Computed values

At the SCAN+rVV10 level, a (100) slab of HfTi₃P₂ [I4mm, No. 107] (3.6 Å thick layer) shows a work function of 3.72 eV.

According to AM05, the point defect V_Hg (q = 0) in Mg₃Cd₂HgTe₆ [P3m1, No. 156] (48-atom cell, μ_i = μ_i(pure element)) (remark: doubtful: it includes the strain energy of another functional's geometry) has a formation energy of 2.07 eV.